Calculated properties

Calculations on copper at the vanadium position (Cu(V)) in Cu3Au-type VIr3 (1/8 substitution) with GGA-PBEsol yield a DOS within ~0.4 eV of EF of 0.696 states/eV per atom.
With GGA-PBEsol, we obtain for tetragonal Cu1 In1 Ni2 (I-4m2, no. 119) a DOS within ~0.4 eV of EF of 0.772 states/eV per atom.
With r²SCAN, we obtain for Sc substituting for Mn in MnGaGe (P4/nmm) (1 in 8) a DOS within ~0.4 eV of EF of 0.419 states/eV per atom, a spin polarization P close to the Fermi level of 5.47 %, a total magnetization of the cell of 17.49 μ_B and a largest atomic spin magnetic moment of 2.864 μ_B.
Calculations on cubic Ca1 Pt1 Si1 (P213, no. 198) with DFT-LDA yield a DOS within ~0.4 eV of EF of 0.314 states/eV per atom.
Calculations on trigonal Ir1 Ni7 Pt4 (P-3m1, no. 164) with DFT-LDA yield a DOS within ~0.4 eV of EF of 1.513 states/eV per atom, a spin polarization P close to the Fermi level of -40.70 % and a largest atomic spin magnetic moment of 0.750 μ_B.
Calculations on Ge substituting for Au in L10 AuCu (P4/mmm) (25% Ge) with r2SCAN+SOC yield a DOS within ~0.4 eV of EF of 0.301 states/eV per atom.
Calculations on FeB-type zirconium monogermanide with N12 (remark: doubtful: the average over energy may be far from the value at the Fermi level itself, and can even change the other way) yield a DOS within ~0.4 eV of EF of 0.327 states/eV per atom.
Calculations on Cr3Si-type Nb3Rh with HSE yield a DOS within ~0.4 eV of EF of 0.557 states/eV per atom.
Calculations on Lu substituting for Sn in α-Sn (Fd-3m) (12.5% Lu) with SCAN yield a DOS within ~0.4 eV of EF of 0.655 states/eV per atom.
With r²SCAN, we obtain for lead at the indium position (Pb(In)) (10-fold site) in tetragonal In5 Rh1 (I4/mcm, no. 140) (1/20 substitution) (remark: doubtful) a DOS within ~0.4 eV of EF of 0.378 states/eV per atom.
Calculations on rhombohedral Ba1 Cu1 Sr2 (R3m, no. 160) with DFT-LDA yield a DOS within ~0.4 eV of EF of 1.070 states/eV per atom.
Calculations on cubic Al1 Cu1 Sc1 Zn1 (F-43m, no. 216) with DFT-LDA yield a DOS within ~0.4 eV of EF of 0.301 states/eV per atom.
Calculations on zirconium at the tantalum position (Zr(Ta)) in 211 MAX phase Ta2AlC (x_Zr = 25%) with optB88-vdW yield a DOS within ~0.4 eV of EF of 0.346 states/eV per atom.
With HSE, we obtain for monoclinic Co3 Ni1 Sn2 Y4 (Cm, no. 8) a DOS within ~0.4 eV of EF of 0.387 states/eV per atom, a spin polarization P close to the Fermi level of 1.22 % and a largest atomic spin magnetic moment of 1.752 μ_B.
With r²SCAN, we obtain for orthorhombic Mg6 Sc7 Zr1 (Amm2, no. 38) a DOS within ~0.4 eV of EF of 1.036 states/eV per atom and an alloy formation enthalpy from the I4/mmm parent compounds Mg3Zr4 and Mg3Sc4 of -3.337 meV per atom.
Calculations on a neutral Ta-on-Nb antisite (site 1 of 3) in TaNb7 (I4/mmm) (32-atom cell) with r²SCAN yield a DOS within ~0.4 eV of EF of 1.372 states/eV per atom.
With DFT-LDA, we obtain for Sc5SeS4 (R-3m) a DOS within ~0.4 eV of EF of 0.574 states/eV per atom.
With r²SCAN, we obtain for tetragonal Al4 Fe8 U1 (I4/mmm, no. 139) (remark: doubtful) a DOS within ~0.4 eV of EF of 0.726 states/eV per atom, a spin polarization P close to the Fermi level of -43.56 % and a largest atomic spin magnetic moment of 2.739 μ_B.
Calculations on the neutral nickel vacancy (V(Ni)) (next to 5 Al, 3 Hf and 6 Ni) in rhombohedral Al3 Hf1 Ni4 (R-3m, no. 166) (cell size N_atoms = 32) with vdW-DF3-opt1 yield a DOS within ~0.4 eV of EF of 0.514 states/eV per atom.
Calculations on hexagonal As3 Ba5 (P63/mcm, no. 193) with OFR2 yield a DOS within ~0.4 eV of EF of 0.360 states/eV per atom.
With DFT-LDA, we obtain for lead at the titanium position (Pb(Ti)) (8-fold site) in hexagonal Ti5Si3 (pentatitanium trisilicide) (P63/mcm, no. 193) (1/30 substitution) a DOS within ~0.4 eV of EF of 0.778 states/eV per atom.
With rVV10, we obtain for a neutral Se-on-Te antisite (site 4 of 4) in TaWSe2Te2 (P3m1) (36-atom cell) a DOS within ~0.4 eV of EF of 0.447 states/eV per atom.
Calculations on tetragonal Pt9 Sc1 Sn2 (P4/mmm, no. 123) with r²SCAN yield a DOS within ~0.4 eV of EF of 0.458 states/eV per atom.
With r²SCAN, we obtain for silicon at the gallium position (Si(Ga)) (12-fold site) in hexagonal Cu4 Ga6 Y1 (P-6m2, no. 187) (x_Si = 5.56%) a DOS within ~0.4 eV of EF of 0.298 states/eV per atom.